First-principles data

formula; symmetry; case; method; remark; formation energy [eV per atom]; experiment
Bi2TiAlO6; I4mm; -; MACE-MPA-0 (machine-learned potential); doubtful: it relaxed to a cell whose proportions differ from the given one's by over 8%; -2.21; -
ordered Cd0.25Mg0.5Zn0.25O; Pm; -; PBEsol; -; -1.96; -
Ta3WMo2; Amm2; -; SevenNet-0 (machine-learned potential); -; -0.20; -
TaRu2Al; P4/mmm; -; MACE-MPA-0 (machine-learned potential); -; -0.67; -
BiSbBr6; C2; 2D form, 1 layer thick; PBE+D3(BJ); -; -0.85; -
ordered Hf0.5Ti0.5Si2; C2/m; -; PET-MAD-S 1.6 (machine-learned potential); -; -0.54; -
NbMo3S4Se4; Pm; -; rev-vdW-DF2; -; -0.90; -
ordered Sn0.125Ge0.875Se0.625Te0.375; Pm; -; LDA; doubtful: it includes the strain energy of another functional's geometry; -0.14; -
Fe2P-type palladium silicide; -; -; PBE; doubtful: it includes the strain energy of another functional's geometry; -0.67; formation enthalpy -240 kJ/mol (298 K)
MnFeCo3Ni3; P4mm; -; MACE-MPA-0 (machine-learned potential); -; -0.03; -
HfZr2TiS6O2; C2; -; PBEsol; -; -1.70; -
ordered Cd0.2Mg0.3Hg0.5S0.8Te0.1Se0.1; Pm; -; PBEsol; -; -0.57; -
Hf2TaNbC4; C2/m; -; PBE; -; -0.84; -
TaMoS4; Pmmn; 2D form, 1 layer thick; r²SCAN+rVV10; -; -1.08; -
Si3Ge2Sn; P3m1; -; PBEsol; -; 0.09; -
Cs2PtCl3F3; Fmm2; -; LDA; -; -1.92; -